graphite (C) (P6₃/mmc, No. 194) | GFN1-xTB (tight binding) (remark: without LO-TO splitting) | highest-frequency Γ mode without LO–TO splitting: 1511 cm^-1; vs measured: highest zone-centre phonon = 1588 cm⁻¹ (graphite, E2u intralayer mode, IR active, infrared reflectance)
PbPdF₆ (R-3, No. 148), biaxially strained by +1% in the (0001) plane | GGA-PBEsol (remark: without LO-TO splitting) | highest-frequency Γ mode without LO–TO splitting: 543 cm^-1
γ-MoC (P-6m2) | r2SCAN meta-GGA (remark: without LO-TO splitting) | highest-frequency Γ mode without LO–TO splitting: 607 cm^-1
BSi2Bi (I-42d) | PET-OMAD-S (machine-learned potential) (remark: without LO-TO splitting) | highest-frequency Γ mode without LO–TO splitting: 710 cm^-1
AlGaNP (R3m, No. 160) | GGA-PBEsol (remark: without LO-TO splitting) | highest-frequency Γ mode without LO–TO splitting: 666 cm^-1
In₅NP₂As₂ (R3m, No. 160), (0001)-plane biaxial strain: -2.4%, cell clamped out of plane | GGA-PBEsol (remark: without LO-TO splitting) | highest-frequency Γ mode without LO–TO splitting: 514 cm^-1
PtMo (Pmma, No. 51), +1% [001] uniaxial strain, lateral dimensions fixed | PET-MAD-S 1.6 (machine-learned potential) (remark: without LO-TO splitting) | highest-frequency Γ mode without LO–TO splitting: 208 cm^-1
AuSr₂O₂Br (R-3m, No. 166) | r2SCAN meta-GGA (remark: without LO-TO splitting) | highest-frequency Γ mode without LO–TO splitting: 596 cm^-1